Computed values

## YScAl2N4 (yttrium scandium aluminum nitride) (space group P2/m), neutral V_Y, 32-atom simulation cell, with respect to the elemental phases
PBEsol results
formation energy E_f: 8.0 eV

## Ti5In4 intermetallic, (110)-oriented film, ≈7 Å thick, In → Sn substitution at the outermost In sites
PBEsol results
electron work function: 4.3 eV

## TiCrP8 (titanium chromium phosphide) (space group C2)
MS0 results
remark: doubtful
formation enthalpy: -0.3 eV/atom

## FeIn2Se4 (iron indium selenide) (space group I-4), Bi_Fe, substituted fraction x = 1/5
BEEF-vdW results
total spin moment per cell: 15 μ_B
maximum atom-resolved spin moment: 3.172 μ_B

## AgC2N3 (space group Pnma)
HSE06 results
calculated largest energy gap near the Fermi level: 4.800 eV
calculated energy of the lowest unoccupied state relative to the highest occupied state: 4.800 eV

## ordered Na0.5Li0.5BC (space group Pmm2)
AM05 results
K0: 145 GPa

## chalcopyrite-type BeSiP2
MACE-MPA-0+D3(BJ) (machine-learned potential) results
K0: 108 GPa

## SrYAuSe3 (space group P21/m), (010) surface, 4.1 Å film
r2SCAN results
electron affinity χ: 3.6 eV

## TiPtAu intermetallic (space group I4mm)
r²SCAN+SOC results
mean density of states in a window of roughly ±0.2 eV centred on EF: 0.431 states/eV per atom
Fermi-surface average of vF: 4.250 10⁵ m/s

## Sc2WRh9 intermetallic (space group P4/mmm)
HSE12s results
mean density of states in a window of roughly ±0.4 eV centred on EF: 0.553 states/eV per atom

## TlO4Br (space group Pnma), (001)-oriented surface, t_film = 7.6 Å
r2SCAN results
surface formation energy: 0.1 J m-2

## Hf5Al intermetallic (space group P-62m)
r2SCAN results
volume per atom: 21 Å3/atom

## wolframite-type MgWO4, Si_W, substituted fraction x = 1/4
mBEEF results
remark: doubtful: it includes the strain energy of another functional's geometry
substitution energy: 3.1 eV

## TaOI2 (space group C2/m), sheet, 1 layer
rVV10 results
E_vac − E_VBM: 5.1 eV

## ZrPd6Zn (space group P4/mmm)
r2SCAN results
cell length a: 5.611 angstrom
cell parameter along the c axis: 3.891 angstrom

## antiperovskite Co4N, Fe_Co (12-fold site), substituted fraction x = 1/32
AM05 results
remark: doubtful: it includes the strain energy of another functional's geometry
substitution energy: -0.3 eV

## BaPt2Zn4 intermetallic (space group P42/mnm), Au_Pt, substituted fraction x = 1/8
HSE06 results
mean density of states in a window of roughly ±0.4 eV centred on EF: 0.254 states/eV per atom

## AlB2-type ScZn2, (11-20)-oriented surface, t_film = 10.7 Å
r2SCAN results
electron work function: 4.3 eV

## ordered CuAlS1.5Te0.5 (space group C2), Sb_Te, substituted fraction x = 1/4
HSE06 results
remark: doubtful: it includes the strain energy of another functional's geometry
substitution energy: 1.8 eV

## EuRu2As2 (europium ruthenium arsenide) (space group I4/mmm), (101)-oriented surface, t_film = 11.6 Å
PBEsol results
mean NN distance: 2.534 angstrom
distance between the top and bottom atomic planes of the slab: 10.65 angstrom
minimum nearest-neighbour distance: 2.339 angstrom

## BaPdNiZn intermetallic (space group R3m), (11-20)-oriented surface, t_film = 6.5 Å
HSE06 results
calculated Eg: 0.0 eV

## Ti3AlC (space group Cmcm), neutral Al vacancy, 30-atom cell
LDA results
mean density of states in a window of roughly ±0.4 eV centred on EF: 0.795 states/eV per atom

## Cs2KI3 (cesium potassium iodide) (space group P-3m1)
r²SCAN+SOC results
directional harmonic mean hole mass ⟨1/mh*⟩⁻¹: 1.183 m0

## TiSn3S4Te4 (space group C2/m), neutral Te interstitial, 36-atom cell, from the pure elements
PET-OMAD-S (machine-learned potential) results
formation energy E_f: 1.0 eV